At the LDA level, PbIBr in #129 shows a mean electronic relative permittivity of 7.213 and a long-wavelength refractive index (mean over directions) of 2.686. According to SevenNet-l3i5 (machine-learned potential), HfTi2NbSi8 in Amm2 (+3% biaxial strain in the (001) plane) has a volume of 15.5 Å³/atom. At the PET-MAD-S 1.6 (machine-learned potential) level, Ti$_{3}$MoSi$_{3}$Ge in #6 (+3% biaxial strain in the (001) plane) shows a volume of 15.3 Å³/atom. According to LDA, Ag2CdIn2S5 in P3m1 (remark: doubtful: it includes the strain energy of another functional's geometry) has a formation energy of -0.31 eV/atom.